DFT results

amorphous-phase InGaZnO4, O atom (neighbours Ga at 1.87 Å (which has 4 O), Zn at 1.89 Å (4 O), Zn at 1.96 Å (4 O); 2.54 Å from the defect) at an O vacancy (charge 0; the missing O was bonded to 1 In and 3 Zn; nearest metals In at 1.6 Å, Zn at 1.8 Å, Zn at 2.2 Å, Zn at 2.6 Å and In at 3.2 Å), 1 eV broadening, energies calibrated against the measured ZnO peak by r2SCAN with half a core hole (remark: such values missed their lab check; a learned potential made the glass) => O K-edge onset energy (σ = 0.25 Mb) 531.92 eV, E_centroid (O K-edge XAS, 528–548 eV) 539.03 eV, O K-edge XAS peak position (1st of 4 peaks) 535.0 eV, O K-edge photoabsorption peak location (no. 2 of 4) 538.2 eV, oxygen K-edge NEXAFS peak position (3rd peak out of 4) 542.5 eV, energy position of peak 4 of 4 in the O K-edge X-ray absorption near-edge structure 545.0 eV